Simulation summary

- a-InGaZnO₄ at a low density of 5.53 g/cm³, H on metal at an O vacancy holding one H (charge +1): r²SCAN (remark: such values missed their lab check, which had only other elements; a learned potential made the glass; some sites aren't minima in HSE06; some sites include a lasting rearrangement of the glass) mean abs(C_Q) for ²H over 24 sites 0.061 MHz, ²H quadrupole coupling e²qQ/h (C_Q), smallest magnitude among 24 sites 0.030 MHz, ²H quadrupole coupling e²qQ/h (C_Q), largest magnitude among 24 sites 0.083 MHz, SD (1σ) of abs(C_Q) for ²H over 24 sites 0.014 MHz, size of the quadrupole coupling C_Q of ²H (mean over the 7 sites where it's bonded to 1 Ga and 1 Zn) 0.067 MHz, size of the quadrupole coupling C_Q of ²H (mean over the 5 sites where it's bonded to 2 In) 0.053 MHz